DFT results

crystal; system; method; remark; energy change on moving the solute from its most stable site in bulk Cu to this site (negative if bound) [eV]
interstitial H at the asymmetric 52.2° grain boundary (3 -4 0)/(2 -11 10) (Σ75) in fcc Cu; site ranked 1 of 151 from the most stable by a learned potential, 1.04 solute atoms per nm²; RPBE; "not checked against measurements; may depend on the cell's size"; -0.24